Simulation summary

- CuNiBa (No. 187): SG4 electronic DOS in a window of about ±0.2 eV centered on the Fermi energy 0.648 states/eV per atom, Fermi-surface average of v_F 3.761 10⁵ m/s, Voigt–Reuss–Hill shear modulus 24.12 GPa, Young's modulus (Voigt–Reuss–Hill average) 62.86 GPa, stiffness matrix element C11 93.81 GPa, stiffness matrix element C12 48.61 GPa
- Ag3PSe4 (No. 215): r2SCAN electronic DOS in a window of about ±0.2 eV centered on the Fermi energy 0.121 states/eV per atom